PtHfSi (Pnma), (110) facet, 6.7 Å film by r2SCAN (remark: doubtful: it includes the strain energy of another functional's geometry) => surface energy γ 2.25 J/m²
GeSiO4 (C2), (001) surface, 12.7 Å film by PBEsol => surface energy γ 1.36 J/m²
Al<sub>2</sub>Ti<sub>4</sub>CN (P-3m1), (10-10) facet, 5.2 Å film by SevenNet-l3i5 (machine-learned potential) => surface energy γ 1.91 J/m²
C11b CuHf<sub>2</sub>, (001) facet, 11.0 Å film by r2SCAN (remark: doubtful: it includes the strain energy of another functional's geometry) => surface energy γ 2.78 J/m²